1. LuNi2H6 [No. 225]: r2SCAN magnetic moment 0.00 μB per atom
2. YbHCl [No. 129]: r2SCAN magnetic moment 0.00 μB per atom
3. LiOsWO6 [Cmmm]: r2SCAN magnetic moment 0.00 μB per atom
4. BaSn3 [No. 166]: r2SCAN magnetic moment 0.00 μB per atom
5. Sr3CdTiN4 [P4/nmm]: r2SCAN magnetic moment 0.00 μB per atom
6. KFeSi2O6 [No. 1]: r2SCAN+U magnetic moment 0.00 μB per atom
7. LaC6 [No. 166]: r2SCAN magnetic moment 0.00 μB per atom
8. NaHg2TiF6 [P-1]: r2SCAN+U magnetic moment 0.00 μB per atom